MACE-MPA-0 (machine-learned potential) run on Mg2PbO4 (Fd-3m) finished: Poisson's ratio (Hill average) = 0.311, longitudinal speed of sound in a polycrystal = 5.673 km/s, transverse speed of sound in a polycrystal = 2.972 km/s, elastic Debye temperature = 427.4 K
r2SCAN+D3(BJ)-ATM run on rock-salt ZrC (Fm-3m) finished: Poisson's ratio (Hill average) = 0.202, longitudinal speed of sound in a polycrystal = 8.419 km/s, transverse speed of sound in a polycrystal = 5.146 km/s, elastic Debye temperature = 719.8 K; vs measured: Poisson's ratio 0.19 (cubic), longitudinal speed of sound 8.24 km/s (298 K), Debye temperature 700 K (from elastic constants, per gram-atom basis, average or preferred value)
PBE run on CoAg3 (Pm-3m) (remark: not the ground state) finished: Poisson's ratio (Hill average) = 0.353, longitudinal speed of sound in a polycrystal = 3.808 km/s, transverse speed of sound in a polycrystal = 1.815 km/s, elastic Debye temperature = 238.9 K
r2SCAN+D3(BJ) run on fcc strontium finished: Poisson's ratio (Hill average) = 0.288, longitudinal speed of sound in a polycrystal = 2.813 km/s, transverse speed of sound in a polycrystal = 1.536 km/s, elastic Debye temperature = 133.8 K; vs measured: Poisson's ratio 0.28 (fcc, polycrystal), longitudinal speed of sound 2760 m/s (fcc, 298 K), transverse speed of sound 1520 m/s, Debye temperature 140 K (fcc, calorimetric, from specific heat between θ/2 and θ)
GFN1-xTB (tight binding) run on Ge5C3 (P-43m) finished: Poisson's ratio (Hill average) = 0.267, Vickers hardness (empirical estimate) = 10.04 GPa, longitudinal speed of sound in a polycrystal = 6.219 km/s, transverse speed of sound in a polycrystal = 3.506 km/s, elastic Debye temperature = 467.6 K
LDA run on SnSi7C8 (F-43m) finished: Poisson's ratio (Hill average) = 0.189, Vickers hardness (empirical estimate) = 25.49 GPa, longitudinal speed of sound in a polycrystal = 10.54 km/s, transverse speed of sound in a polycrystal = 6.522 km/s, elastic Debye temperature = 970.0 K, hole mass (harmonic mean over directions) = 0.652 m_e
PBEsol run on CuAu-I-type Ga2SbAs (remark: doubtful) finished: Poisson's ratio (Hill average) = 0.254
MACE-MPA-0 (machine-learned potential) run on Sr2PbHfO6 (Fm-3m) finished: Poisson's ratio (Hill average) = 0.279, longitudinal speed of sound in a polycrystal = 5.754 km/s, transverse speed of sound in a polycrystal = 3.187 km/s, elastic Debye temperature = 429.9 K
PBEsol run on rock-salt ScN (Fm-3m) finished: Poisson's ratio (Hill average) = 0.191, longitudinal speed of sound in a polycrystal = 9.982 km/s, transverse speed of sound in a polycrystal = 6.167 km/s, elastic Debye temperature = 905.6 K; vs measured: Debye temperature 721 K
SevenNet-0 (machine-learned potential) run on Sb2Sn2O7 (Fd-3m) finished: Poisson's ratio (Hill average) = 0.324, longitudinal speed of sound in a polycrystal = 6.163 km/s, transverse speed of sound in a polycrystal = 3.146 km/s, elastic Debye temperature = 439.3 K
PBE run on Pb2TiSnO6 (Fm-3m) finished: Poisson's ratio (Hill average) = 0.380, longitudinal speed of sound in a polycrystal = 5.021 km/s, transverse speed of sound in a polycrystal = 2.206 km/s, elastic Debye temperature = 313.2 K
rVV10 run on B2 YIn (Pm-3m) finished: Poisson's ratio (Hill average) = 0.333